Calculated properties

| Crystal | Symmetry | Case | Method | Remark | Result |
|---|---|---|---|---|---|
| tetragonal Zr₈FeNiCo₂ | P422 | - | r2SCAN+rVV10 | - | density of states within about 0.4 eV of the Fermi level 1.054 states/eV per atom |
| orthorhombic MoGaB₄ | Immm | - | BEEF-vdW | - | energy of formation 0.07 eV/atom |
| tetragonal TaMo₂ | P4/mmm | - | optB88-vdW | - | density of states within about 0.4 eV of the Fermi level 0.558 states/eV per atom |
| TaSi | P-6m2 | - | TM | - | volume 15.7 Å³/atom |
| trigonal GaSiIO₆ | P312 | - | SevenNet-l3i5 (machine-learned potential) | without LO-TO splitting | top optical phonon 632 cm-1 |
| orthorhombic Sc₂GaN₃ | Immm | under biaxial strain of +1.2% in the (001) plane | B3LYP | - | calculated band gap 2.40 eV |
| V3C2N | Immm | +1.5% biaxial strain in the (001) plane, other dimensions held | r2SCAN | - | mean distance to the nearest neighbour 2.057 Å; shortest distance from C to its first shell of neighbours 2.043 Å; longest distance from C to its first shell of neighbours 2.092 Å |
| CaO2 | Immm | at 10 GPa | r2SCAN | - | longest distance from Ca to its first shell of neighbours 2.355 Å; change in volume -7.870 % |